DFT results

formula; symmetry; functional; remark; mixing energy relative to HfPdSb and HfPdBi in the P-62m structure [meV/atom]
Hf3Pd3Bi2Sb; P-6; PBEsol; doubtful: the cell and its end members may not have kept one structure; -11.18